Calculated properties

- LaKSiS4 [P2_1/m], -1.5% uniaxial strain along [100], other dimensions held: r²SCAN (remark: doubtful) hole mass (harmonic mean over directions) 0.709 m_e